DFT results

Task: estimate the LDA result for AgIBr$_6$ (space group Fm-3m) (remark: without LO-TO splitting).
Answer: highest zone-center phonon frequency 191 cm-1

Task: estimate the PBEsol+U result for NaZn2GaO4 (space group I-42m).
Answer: bulk modulus 115 GPa